DFT results

We ran DD-RSH-CAM on the Ag_Si defect in orthorhombic Si2CN4 (Aea2) (remark: less sure for a partly filled d or f shell) and found that its transition level above valence band (+2/+1) is 1.75 eV, its transition level below conduction band (+2/+1) is 5.71 eV, its transition level above valence band (+1/-1) is 2.75 eV, its transition level below conduction band (+1/-1) is 4.71 eV, its transition level above valence band (-1/-2) is 3.01 eV and its transition level below conduction band (-1/-2) is 4.45 eV.

When W_Ru at the Σ5(210)[001] STGB in RuAl (CsCl structure) (2.51 solute atoms per nm²) is calculated with PBEsol + Landauer transport (remark: the same calculation in r2SCAN missed its lab check on pure metals' clean boundaries; the solute changed the boundary's structure; may not be converged), the specific resistance added to the clean boundary's is 1.18 fΩ m², the specific resistance is 2.88 fΩ m², the mean electron reflection probability is 79.4 % and the Landauer conductance per area is 0.2755 ×10¹⁵ S/m².

When a Fe_Ga-Ge_Ga pair in β-Ga2O3 (C2/m) (in its lowest form at each charge) is calculated with DFT-HSE06 (remark: not checked against measurements), the relaxation volume (charge +1, Fermi level at the valence band top) is 0.9 Å³ and the relaxation volume (charge +1, Fermi level at the conduction band bottom) is 8.3 Å³.

When interstitial Fe in AlSb (F-43m) (neutral, 2 unpaired electrons, 1e20 defects/cm³) is calculated with PBEsol (partly with r2SCAN force constants) + T-matrix and Boltzmann transport (remark: the same calculation in r2SCAN missed its lab check; leaves out scattering by the defect's spin or reorientation), the reduction of the lattice thermal conductivity at 300 K is 39 % and the added thermal resistivity at 300 K is 16 m K/kW.

We ran LAK on r2SCAN geometries on a Ga atom (neighbours O at 1.82, 1.90, 1.95 and 1.99 Å; nearest metal Ga at 2.90 Å; 2.13 Å from the defect) at an O vacancy holding one H (charge 0; as H on metal; the missing O was bonded to 3 Ga; nearest metals Ga at 1.8 Å, Ga at 2.1 Å, Ga at 2.1 Å, In at 3.2 Å and Ga at 3.4 Å) in indium gallium oxide (amorphous, 1 In per 5 Ga) (remark: not checked against measurements; a learned potential made the glass; it may ionize in a larger cell; the isotropic part lacks core polarization; this form is never the stable one in HSE06) and found that its isotropic ⁶⁹Ga hyperfine coupling is 500 MHz, its principal ⁶⁹Ga hyperfine value (smallest in size) is 477 MHz, its principal ⁶⁹Ga hyperfine value (middle in size) is 481 MHz and its principal ⁶⁹Ga hyperfine value (largest in size) is 542 MHz.

We ran LAK on r2SCAN geometries on AlP (F-43m) with O on 3.12% of the P sites (7.6×10²⁰ cm⁻³) (periodic array of neutral dopants, at the undoped r2SCAN lattice, site symmetry 3m, no spin-orbit coupling) (remark: not checked against measurements) and found that its shift of the valence band edge on doping (aligned at the host's cores) is -0.022 eV, its spectral weight kept by the valence band edge is 91 %, its share of the valence band edge on O is 0.5 %, its spin splitting of the valence band edge (minority minus majority) is 0.010 eV, its shift of the conduction band edge on doping (aligned at the host's cores) is 0.020 eV and its spectral weight kept by the conduction band edge is 85 %.

We ran DD-r2SCAN on a C_O-H_i pair in HfZrO4 (Pc) (on the O site with 2 Hf + 2 Zr neighbours at a mean 2.19 Å, net spin 1 μB at charge -2 and 0 μB at charge -3, in a metastable form at charge -2) (remark: one charge is never the lowest (negative U); such values missed their lab check) and found that its emission width at 0 K (electron capture at charge -2) is 0.51 eV.

We ran r2SCAN ΔSCF on HSE06 geometries on a Si atom (bonded to 1 O at 1.66 Å, 1 N at 1.73 Å and 2 Si at 2.33 to 2.37 Å; bonded to the added N; 0.6 Å into the Si from the interface) at a Si dangling bond (backed by two Si and one O) with added NH2 (charge 0; 0.4 Å into the amorphous HfO2 from the interface) in a stack of HfO2/Si(001) interface (remark: atoms' shifts narrowly missed their lab check; one small model of the interface; the frozen core made Si's shifts 12% too large in test molecules) and found that its core-level Si 2p binding-energy shift (relative to the same atom without the defect) is 0.22 eV.

We ran r2SCAN molecular dynamics on one impact of a neutral 25 eV Ne atom on H-Si(100)(2×1) with one Si-H bond on each dimer atom (incident along the normal, on a line that passes 1.92 Å from Si 1.2 Å below the top and 0.14 Å from Si 2.5 Å below the top, slab at 0 K, depths below the host's highest atom, negative above it) (remark: one trajectory, not a mean) and found that its distance from the projectile to its nearest atom (at 0.8 fs) is 2.86 Å, its distance from the projectile to its nearest atom (at 5 fs) is 2.73 Å, its distance from the projectile to its nearest atom (at 9.2 fs) is 2.74 Å, its distance from the projectile to its nearest atom (at 13.5 fs) is 2.50 Å, its distance from the projectile to its nearest atom (at 17.8 fs) is 2.16 Å and its distance from the projectile to its nearest atom (at 22.4 fs) is 1.56 Å.

We ran LAK on r2SCAN geometries on an H atom (neighbours Zn at 1.60 Å (which has 4 O), Zn at 1.68 Å (2 O); nearest O at 2.60 and 2.82 Å) at an O vacancy holding one H (charge -1; as H on metal; the missing O was bonded to 2 In and 2 Zn; nearest metals Zn at 1.7 Å, Zn at 1.9 Å, In at 2.4 Å, Zn at 2.5 Å and Ga at 3.2 Å) in amorphous phase of In-Ga-Zn-O with 3:1:1 cation stoichiometry (remark: such values missed their lab check, which had only other elements; a learned potential made the glass; it may ionize in a larger cell; metals trap two of the electrons, and in HSE06 such forms are almost never as stable as charge +1; includes a lasting rearrangement of the glass) and found that its quadrupole coupling C_Q of ²H is 0.103 MHz and its field-gradient asymmetry η is 0.06.

When Y on W's site in amorphous W2C (mean over sites) is calculated with DFT-r2SCAN (remark: a learned potential made the glass), the Bader charge of Y is 1.52 e, the Bader volume of Y is 12.6 Å³, the magnetic moment of Y is 0 μB and the distance from Y to its nearest atom is 2.38 Å.

When the reaction O-H* + Al(iBu)3 → O-Al(iBu)2* + isobutane (first ligand exchange) on α-cristobalite SiO2(101) with 4.9 single silanols per nm² (1.63 nm² cell) is calculated with HSE06-D3(BJ)//r2SCAN+rVV10, the lowest unoccupied level of the slab (after the step, with any gaseous product gone, relative to vacuum) is -1.31 eV.

When TS1 for hydrolysis of the Si-Si bond of the Si cluster model SiF3-SiH(SiH3)2 in water (3 further explicit waters, in pure water, associative path; at this point: Si-O forms) is calculated with B3LYP-D4/C-PCM, the Si-Si distance (bond to the leaving group) is 2.329 Å, the magnitude of the imaginary frequency is 133 cm-1, the Si-O distance (forming bond) is 2.259 Å and the angle between the forming bond and the bond to the leaving group is 87 degrees.

When an O vacancy near the interface of monoclinic-phase HfO2(001) on an amorphous SiO2 layer (2.2 Å into the amorphous SiO2 from interface 1, total charge 0, reaction: among the atoms of Si-Si + NH3, a step that breaks Si-Si and N-H and forms Hf-O, Hf-N, Hf-O, Si-O and Si-H) is calculated with DFT-r2SCAN (remark: one path at one site in one model; a more direct path may be much lower; not checked against measurements), the energy of the transition state relative to the neutral site alone and NH3 in the gas is 0.36 eV.

When the Sn_P defect in 3C-GaP (charge 0, spin 1/2, about C1 symmetry, nucleus: P with 4 Ga at 2.34 to 2.37 Å, 3.91 Å from the atom with the most spin) is calculated with DD-PBE0 on HSE06 geometries, the net spin on the atom (in its Voronoi cell) is 0.058 electrons.

When an Al_Hf-V_O pair in ferroelectric orthorhombic HfO2 (charge 0, spin 1/2, on the O site with 4 Hf at a mean 2.18 Å, about C1 symmetry, nucleus: O with 4 Hf at 2.12 to 2.32 Å, 4.12 Å from the atom with the most spin) is calculated with DFT-HSE06 (remark: the electron may be partly the host's own; the sign means little, as η is near 1), the quadrupole coupling eQVzz/h of ¹⁷O is -1.17 MHz and the field-gradient asymmetry η is 0.99.